First-principles data

| crystal | symmetry | system | theory | result |
|---|---|---|---|---|
| Ca2HfO4 | Pbca | (001) surface | r²SCAN | electron affinity (semilocal DFT) -0.02 eV; ionisation energy I at the semilocal level 4.94 eV |
| hafnium iron boride HfFe₂B₄ | Immm, No. 71 | elements: metals | r²SCAN | minimum site-exchange energy of two unlike atoms 2.28 eV |
| magnesium zinc arsenide MgZn₂As₂ | P4₂/nmc, No. 137 | - | r²SCAN | density 4.77 g/cm3; cohesive energy of the solid 2.47 eV/atom |
| Hf4ReOs3 | Im-3m | interstitial O | BEEF-vdW | binding energy of a single interstitial O atom 1.49 eV; V(host + one O atom) − V(host) 8.9 Å³; difference in total cell magnetic moment (with minus without one interstitial O atom) 0.00 μ_B |
| intermetallic Sc₅In₇Pb₈ | I4/m, No. 87 | - | r²SCAN | density 8.81 g/cm3; cohesive energy of the solid 3.20 eV/atom; electronic density of states at the Fermi level N(E_F) 0.491 per eV per atom |
| NaSr2Co8Be3Si5 | P4/mmm | (001) surface, no spin | r²SCAN | surface energy per unit area 0.24 J/m² |
| intermetallic CaLaCu₄ | Imm2, No. 44 | - | r²SCAN | total magnetic moment per atom 0.00 Bohr magnetons per atom |
| molybdenite (molybdenum disulfide) | P6₃/mmc, No. 194 | - | r2SCAN+rVV10 | work function difference ΔΦ between the two faces of a free-standing layer 0.00 eV |